DFT results

Compound & Case & Method & Remark & Surface excess stress per side of the slab, parallel to the 5.04 Å cell axis (negative if compressive) [N/m] & Excess in-plane normal force per unit width per face perpendicular to the 5.04 Å cell edge (positive in tension) [N/m] & Unsigned excess shear stress τ per film face along the cell's 5.04 Å side [N/m] \\
\hline
slab model of the orthorhombic Pca21 Hf0.5Zr0.5O2 (101) surface (free-standing, 8 cation layers) & polar axis c, Hf and Zr in alternate planes, with 5 H2O taken up on each face per 37 Å² cell & r²SCAN+rVV10 & not checked against measurements; includes the effect of the field from its faces' net charge & -1.82 & -1.35 & 0.46 \\